When NH4Mo5S10·2NH3 (Pm) is calculated with r2SCAN+rVV10 (remark: the magnetic order is undecided), the site magnetic moment (max.) is 0.06 Bohr magnetons, the Js is 0.01 T and the Fermi-level spin polarization magnitude is 19 %.

We ran r²SCAN on Ni21Cd5In9Sb7 (P-6) (remark: the magnetic order is undecided) and found that its site magnetic moment (max.) is 0.13 Bohr magnetons, its Js is 0.04 T, its Fermi-level spin polarization magnitude is 16 % and its E(lowest non-FM order) − E(FM) is 1 meV per magnetic atom.